Computed values

Q: What does LDA give for Cu substituting for Be in BaBePH (P3m1) (1 in 9) (remark: doubtful)?
A: The cell spin magnetic moment is 0.246 μB and the largest atomic spin magnetic moment is 0.044 μB.

Task: estimate the PBEsol result for Hf4Zr2VSb2 (Amm2).
Answer: incompressibility 119 GPa

Task: estimate the PBEsol result for an arsenic dopant on a sulfur site in Cu₂InBS₄ (No. 82) (1 in 20) (remark: doubtful: the moment doesn't fit the electron count, so bands are partly filled on this k-mesh).
Answer: computed largest gap near EF 0.954 eV and computed highest occupied to lowest unoccupied eigenvalue gap 0.000 eV

Q: What does r²SCAN give for a (10-10) slab of Ca₂MgAg₃ intermetallic (No. 164) (8.7 Å film) (remark: doubtful)?
A: The N(E) within ~0.2 eV of EF is 0.550 states/eV per atom.

Task: estimate the HSE06 result for Cr₂Ti₄TaNbN₈ (No. 12).
Answer: net magnetization 0.28 Bohr magnetons per atom

Task: estimate the rev-vdW-DF2 result for a (11-20) slab of CdZn₂Se₂Te (No. 156) (8.4 Å film) (remark: doubtful: it includes the strain energy of another functional's geometry).
Answer: surface energy σ 0.37 J/m^2

Q: What does r²SCAN give for an antimony dopant on a tellurium site in Hg₂Zn₂Se₃Te (No. 160) (1 in 4) (remark: doubtful: the moment doesn't fit the electron count, so bands are partly filled on this k-mesh)?
A: The computed highest occupied to lowest unoccupied eigenvalue gap is 0.000 eV.

Q: What does vdW-DF2 give for a (110) slab of La₅Ag₃ intermetallic (No. 123) (8.0 Å film)?
A: The N(E) within ~0.2 eV of EF is 1.171 states/eV per atom.

Task: estimate the HSE06 result for the (010) surface of Cu2CdSiS3Se (Cm) (11.6 Å film).
Answer: ionization potential (IP) 6.39 eV

Task: estimate the HISS result for Ga₃AlN₂As₂ (No. 6).
Answer: N(E) within ~0.4 eV of EF 0.061 states/eV per atom

Task: estimate the WC result for the (110) surface of Rh8Pd (I4/mmm) (11.4 Å film).
Answer: N(E) within ~0.2 eV of EF 1.631 states/eV per atom

Task: estimate the r2SCAN+rVV10 result for a (010) slab of Ag₂CrGaF₈ (silver chromium gallium fluoride) (No. 65) (7.6 Å film).
Answer: computed E_gap 2.41 eV